Computed values

1. Fe2 Ga1 Ir1 (#123): DFT-r2SCAN Fe–Fe nearest-neighbor distance 2.60 Å, minimum iridium–gallium bond distance d<sub>min</sub> 2.60 Å
2. Cs2 F4 Mg1 (#139): DFT-r2SCAN B 36.9 GPa
3. La1 Pt2 Si2 (#14): DFT-r2SCAN number of 5d electrons per lanthanum atom in filled states 2.3, barycentre of the filled part of the La 5d band referenced to the Fermi energy -3.01 eV, number of 4f electrons per lanthanum atom in filled states 0.2, barycentre of the filled part of the La 4f band referenced to the Fermi energy -2.37 eV, number of 5d electrons per platinum atom in filled states 8.9, barycentre of the filled part of the Pt 5d band referenced to the Fermi energy -4.22 eV
4. C<sub>10</sub>H<sub>12</sub>I<sub>8</sub>N<sub>2</sub>Te (#15): r2SCAN+rVV10 shifted to the HSE06 gap refractive index n<sub>b</sub> at 589 nm 2.93, n at 589 nm along the indicatrix axis 50° from the crystallographic c axis 2.34, refractive index at 589 nm for light polarized at 33° to a 2.61
5. Al1 Au1 Sr1 (#198): DFT-r2SCAN principal EFG component V<sub>zz</sub> at the Sr site 0.41 ×10²¹ V/m², quadrupole asymmetry parameter for strontium 0.00, Sr quadrupolar coupling constant C<sub>Q</sub> (absolute value) 3.01 MHz, maximum strontium nuclear quadrupole resonance (NQR) frequency 0.502 MHz, principal EFG component V<sub>zz</sub> at the Al site 3.66 ×10²¹ V/m², quadrupole asymmetry parameter for aluminum 0.00
6. Au1 Cr1 Se2 (#166): DFT-r2SCAN magnitude of the Cr spin magnetic moment with spin-orbit coupling 2.89 μB
7. Gd2 Ni1 O6 Pt1 (#14): r2SCAN+U V/N 11.7 Å³/atom
8. Br8 Cs1 Sr2 Y1 (#10): r2SCAN+rVV10 minimum yttrium–bromine bond distance d<sub>min</sub> 2.77 Å, minimum strontium–bromine bond distance d<sub>min</sub> 3.00 Å, minimum cesium–bromine bond distance d<sub>min</sub> 3.38 Å